LuKSe2 in P-3m1 by DD-r2SCANH → calculated minimum direct band gap 4.127 eV